Simulation summary

Formula & Symmetry & System & experiment & Functional & Remark & Result \\
\hline
SnSi3Ge4 & P3m1 & +1.2% biaxial strain in the (0001) plane & - & MACE-MPA-0 (machine-learned potential) & - & strain energy 2.842 meV atom⁻¹; avg. in-plane stress (+ = tension) 1.583 GPa \\
trigonal AlGa2Sb3 & P3m1 & - & - & HSE06 & - & theoretical lowest direct bandgap 0.893 eV \\
tetragonal yttrium orthotantalate & P-4m2 & - & YTaO4 (phase not stated): optical gap 5.0 eV (luminescence excitation spectrum) & GW (G0W0@PBE) & - & theoretical band gap 3.80 eV \\
beta-trigermanium tetranitride & - & +1.5% [1-100] uniaxial strain & - & HSE06@PBE & - & theoretical lowest direct bandgap 3.538 eV \\
B1 rubidium chloride & - & P = 1.5 GPa & RbCl (rock salt, Fm-3m) at ambient pressure: band gap 8.5 eV (mostly low-temperature values) & PBE0 & - & theoretical band gap 7.25 eV \\
trigonal SnGeSSe3 & P3m1 & - & - & PET-MAD-S 1.6+D3(BJ) (machine-learned potential) & - & ΔEf -0.33 eV per atom \\
hexagonal AlInO3 & P63/mmc & -0.5% [0001] uniaxial strain & - & PBEsol & without LO-TO splitting & highest phonon wavenumber at q = 0 (without LO–TO splitting) 769 cm⁻¹ \\
WTeSe & - & 2D sheet & - & rev-vdW-DF2 & - & lowest zone-centre optic mode frequency (negative when imaginary) 80.87 cm⁻¹ \\
tetragonal Ni3MnN & P4/mmm & - & - & SevenNet-l3i5 (machine-learned potential) & - & modulus of rigidity (Hill average) 53.35 GPa; Young's modulus (Voigt–Reuss–Hill average) 139.5 GPa; elastic tensor component C11 269.1 GPa; elastic tensor component C12 122.7 GPa; elastic tensor component C13 34.63 GPa; elastic tensor component C33 201.8 GPa \\
Cs4TiSnCl12 & P4/mmm & at 0.5 GPa & - & LDA & doubtful & hole effective mass (harmonic mean over directions) 1.405 m₀ \\
Sb2Pb2O7 & Fd-3m & - & - & r2SCAN & - & ΔEf -1.48 eV per atom \\
MgCdZn4O6 & P3m1 & +1.5% uniaxial strain along [1-100] & - & HSE06@PBE & - & theoretical band gap 1.78 eV \\